Calculated properties

compound	symmetry	system	method	remark	result
trigonal In₃GaP₃As	P3m1, trigonal	neutral phosphorus-site vacancy (next to 4 In), simulation box of 32 atoms	HSEsol	-	computed HOMO-LUMO gap 0.000 eV
β-NbPt₃	-	bismuth incorporated on the niobium sublattice (site 2 of 2), sublattice concentration 1/8	optB88-vdW	-	density of electronic states g(E) within roughly 0.4 eV on either side of the Fermi level 0.561 states/eV per atom
tetragonal Mo₃B₂	P4/mbm, tetragonal	copper incorporated on the molybdenum sublattice (12-fold site), sublattice concentration 1/18	SG4	-	density of electronic states g(E) within roughly 0.4 eV on either side of the Fermi level 0.478 states/eV per atom
tetragonal TiCrAl₆	P4/mmm, tetragonal	-	DFT-PBEsol	-	density of electronic states g(E) within roughly 0.4 eV on either side of the Fermi level 0.490 states/eV per atom; near-E_F spin polarization 7.69 %; maximum local spin moment 1.768 μ_B
MgNi5Te6	P-31m	-	DFT (LDA)	-	density of electronic states g(E) within roughly 0.4 eV on either side of the Fermi level 0.624 states/eV per atom
trigonal ZrTiNb₂Mn₈	P3m1, trigonal	-	LAK	doubtful: it includes the strain energy of another functional's geometry	alloy formation enthalpy from the P-3m1 parent compounds ZrNbMn₄ and TiNbMn₄ 245.3 meV atom⁻¹
orthorhombic La₅Ni₂Al	Fmmm, orthorhombic	iron incorporated on the nickel sublattice, sublattice concentration 1/8	DFT-PBEsol	-	cell length a 11.11 Å; lattice parameter b 11.10 Å; length of lattice vector c 13.40 Å; average distance from the dopant site to its 9 nearest neighbors 2.912 Å; relative change in volume per atom -0.141 %
NaCl-type CdS	-	strontium incorporated on the cadmium sublattice, sublattice concentration 1/16	DFT-r2SCAN	-	substitution energy -3.24 eV
monoclinic Zn₆S₃Se₂Te	Cm, monoclinic	neutral tellurium antisite on the selenium site (site 1 of 2), simulation box of 36 atoms	r2SCAN0+SOC	-	computed maximum gap around the Fermi energy 2.821 eV; computed HOMO-LUMO gap 2.821 eV
orthorhombic LaAgSi	Cmcm, orthorhombic	-	PET-OMAD-S (machine-learned potential)	-	shear modulus (VRH average) 42.75 GPa; Hill Young's modulus E_H 108.4 GPa; ν (Hill average) 0.268; longitudinal sound speed in the polycrystalline material 4.454 km/s; polycrystalline shear wave velocity 2.508 km/s; θ_D from the mean sound velocity 294.8 K
monoclinic MgLi₂SiSeS₃	Cm, monoclinic	-	DFT-HSE06	-	CBM effective mass 0.46 m0
(101)-oriented tetragonal PdZrAs₂ surface	P4/nmm, tetragonal	film 14.2 angstroms in thickness	DFT-r2SCAN	-	surface energy σ 1.17 J m⁻²
trigonal La₂Pd₄InAl	P-3m1, trigonal	-	DFT-PBEsol	-	bulk modulus B_0 96 GPa
triclinic Ga₂Al₂Te₃Se₃	P1, triclinic	-	PET-OMat-S (machine-learned potential)	-	ΔH_f -0.52 eV per atom
Ca2Zn7Ga	P-4m2	-	DFT-PBEsol	-	density of electronic states g(E) within roughly 0.4 eV on either side of the Fermi level 0.437 states/eV per atom
monoclinic Pt₆Ni₅Al	C2/m, monoclinic	-	DFT-PBEsol	-	ΔH_f -0.28 eV per atom